| formula | space group | system | theory | remark | result |
|---|---|---|---|---|---|
| tetragonal scheelite BiVO4 | - | Bi_V defect, growth conditions most conducive to defect formation | r2SCAN with HSE06 band edges | further charges may be stable | energy of formation for net charge 0 with the electron chemical potential at the VBM 1.96 eV; energy of formation for net charge -1 with the electron chemical potential at the VBM 3.69 eV; energy of formation for net charge -2 with the electron chemical potential at the VBM 5.22 eV |
| La4 N2 Se3 | C2/c | Mn_La defect, 8f site at (0.16, 0.42, 0.57), most favorable growth conditions for the defect | r2SCAN+rVV10 with HSE06 band edges | further charges may be stable | energy of formation for net charge +4 with the electron chemical potential at the VBM 0.53 eV; energy of formation for net charge +3 with the electron chemical potential at the VBM 0.22 eV; energy of formation for net charge 0 with the electron chemical potential at the VBM 1.99 eV |
| Ca2Ge7O16 | P-4b2 | V on Ge's site, site 4g at 0.37 0.87 0, in the growth that favours it most | r2SCAN with HSE06 band edges | - | energy of formation for net charge 0 with the electron chemical potential at the VBM 0.41 eV |
| B1 Bi1 O3 | P21/c | Eu_Bi defect, growth conditions most conducive to defect formation | r2SCAN with HSE06 band edges | - | energy of formation for net charge 0 with the electron chemical potential at the VBM 0.61 eV |
| rosiaite-type CaSb2O6 | - | Fe_Sb defect, growth conditions most conducive to defect formation | r2SCAN with HSE06 band edges | further charges may be stable | energy of formation for net charge +1 with the electron chemical potential at the VBM 0.73 eV; energy of formation for net charge 0 with the electron chemical potential at the VBM 1.53 eV; energy of formation for net charge -1 with the electron chemical potential at the VBM 4.59 eV; energy of formation for net charge -2 with the electron chemical potential at the VBM 8.31 eV |
| rutile TiO2 | P42/mnm | Re_Ti defect, growth conditions most conducive to defect formation | r2SCAN with HSE06 band edges | - | energy of formation for net charge +3 with the electron chemical potential at the VBM -6.04 eV; energy of formation for net charge +2 with the electron chemical potential at the VBM -4.11 eV; energy of formation for net charge +1 with the electron chemical potential at the VBM -1.86 eV; energy of formation for net charge 0 with the electron chemical potential at the VBM 0.46 eV; energy of formation for net charge -1 with the electron chemical potential at the VBM 3.39 eV |